DFT results

r2SCAN+rVV10 run on one Hf atom on free-standing monolayer GaSe with one Se vacancy in the upper face, where it lands from below (remark: this method missed its lab check) finished: z − z_mid, with z_mid the mid-plane of the sheet = -3.90 Å
r2SCAN+rVV10 run on one Pb atom on free-standing monolayer 1T-PtSe2 with one Pt vacancy, where it lands from above (remark: this method missed its lab check; the atom pulls one of the sheet's from its place) finished: z − z_mid, with z_mid the mid-plane of the sheet = 3.12 Å
r2SCAN+rVV10 run on lone Re adatom on a suspended 1T-PtSe2 sheet, one layer thick, with a single Pt vacancy, at its deepest site (remark: a much deeper state that heals the lattice may be missing; a lower state that displaces an atom of the sheet isn't counted) finished: z − z_mid, with z_mid the mid-plane of the sheet = 0.76 Å, Bader effective charge of Re, positive for electron loss = 0.93 e, site-projected moment of Re (Hirshfeld scheme) = 0.68 μB, total spin magnetic moment = 1 μB, closest Re–Se distance = 2.35 Å
r2SCAN+rVV10 run on single Cl atom on a freestanding 1H-WS2 monolayer with one S vacancy in the top surface, where it lands from above finished: guest height above the sheet's central plane = 1.79 Å, Bader net charge Q_Cl = -0.54 e, m_Cl within the PAW augmentation sphere = 0.07 μB, smallest separation between the guest chlorine and any tungsten atom of the host sheet = 2.49 Å, maximum atomic displacement in the sheet = 0.21 Å, net magnetic moment = 1 μB
r2SCAN+rVV10 run on single Sr atom on suspended h-BN monolayer containing one Stone-Wales (5-7-7-5) defect, at the transition state for passing through (remark: the atom heals the defect) finished: z − z_mid, with z_mid the mid-plane of the sheet = -0.17 Å, Bader effective charge of Sr, positive for electron loss = 1.49 e, site-projected moment of Sr (Hirshfeld scheme) = 0.00 μB, total spin magnetic moment = 0.0 μB, closest Sr–N distance = 2.18 Å, closest Sr–B distance = 2.56 Å
r2SCAN+rVV10 run on single Ca atom on free-standing monolayer 1H-MoTe2 with one Te of the top layer substituted by O, at the transition state for passing through finished: z − z_mid, with z_mid the mid-plane of the sheet = -1.20 Å, Bader effective charge of Ca, positive for electron loss = 1.29 e, site-projected moment of Ca (Hirshfeld scheme) = 0.07 μB, total spin magnetic moment = 0.0 μB, closest Ca–Te distance = 2.69 Å, closest Ca–Mo distance = 2.88 Å
r2SCAN+rVV10 run on single Zr atom on freestanding 1T-PtS2 monolayer with one S vacancy in the top S layer, where it lands from below (remark: this method missed its lab check) finished: z − z_mid, with z_mid the mid-plane of the sheet = -2.32 Å
r2SCAN+rVV10 run on lone cesium atom on a free-standing one-layer h-BN membrane with a 21.8° pentagon/heptagon tilt grain boundary of the N-N bonded type, at its deepest site finished: z − z_mid, with z_mid the mid-plane of the sheet = -2.91 Å, Bader effective charge of Cs, positive for electron loss = 0.88 e, site-projected moment of Cs (Hirshfeld scheme) = 0.00 μB, total spin magnetic moment = 1 μB, closest Cs–N distance = 2.86 Å, closest Cs–B distance = 3.37 Å
r2SCAN+rVV10 run on single Cd atom on Se-deficient freestanding monolayer 1H-WSe2, two neighbouring Se atoms removed from the top surface, where it lands from below (remark: this method missed its lab check) finished: z − z_mid, with z_mid the mid-plane of the sheet = -4.66 Å
r2SCAN+rVV10 run on one Zn atom on free-standing monolayer 1H-WSe2 with O in place of one Se of the upper face, where it lands from below (remark: this method missed its lab check) finished: z − z_mid, with z_mid the mid-plane of the sheet = -4.56 Å
r2SCAN+rVV10 run on single Nb atom on freestanding 1T-SnS2 monolayer with one S vacancy in the top S layer, where it lands from above (remark: this method missed its lab check) finished: z − z_mid, with z_mid the mid-plane of the sheet = 2.06 Å
r2SCAN+rVV10 run on single Ca atom on free-standing monolayer 1H-WSe2 with one Se of the top layer substituted by O, where it lands from below (remark: this method missed its lab check) finished: z − z_mid, with z_mid the mid-plane of the sheet = -3.80 Å
r2SCAN+rVV10 run on one Mn atom on free-standing monolayer 1T-SnS2 with one S vacancy in the upper face, at its deepest site (remark: a lower state that displaces an atom of the sheet isn't counted) finished: z − z_mid, with z_mid the mid-plane of the sheet = -0.98 Å, Bader effective charge of Mn, positive for electron loss = 0.85 e, site-projected moment of Mn (Hirshfeld scheme) = 2.96 μB, total spin magnetic moment = 3 μB, closest Mn–Sn distance = 2.55 Å
r2SCAN+rVV10 run on single Ne atom on a freestanding 1H-MoSe2 monolayer with one Se vacancy in the top surface, in its well within the opening (remark: new bonds form within the sheet) finished: guest height above the sheet's central plane = 2.63 Å, lateral dist. to defect center = 0.28 Å, Bader net charge Q_Ne = -0.02 e, smallest separation between the guest neon and any selenium atom of the host sheet = 3.54 Å, smallest separation between the guest neon and any molybdenum atom of the host sheet = 3.92 Å, pore dilation, mean in-plane movement of the nearest Se atoms away from the guest = 0.14 Å
r2SCAN+rVV10 run on single Nb atom on freestanding 1H-MoTe2 monolayer with one Te vacancy in the top Te layer, where it lands from above (remark: this method missed its lab check) finished: z − z_mid, with z_mid the mid-plane of the sheet = 1.85 Å
r2SCAN+rVV10 run on single Pb atom on free-standing monolayer 1H-MoTe2 with one Te of the top layer substituted by O, at the transition state for passing through (remark: the saddle is unconfirmed) finished: z − z_mid, with z_mid the mid-plane of the sheet = -1.94 Å, Bader effective charge of Pb, positive for electron loss = 0.29 e, closest Pb–Te distance = 2.66 Å, closest Pb–Mo distance = 2.93 Å, energy penalty for distorting the sheet = 6.62 eV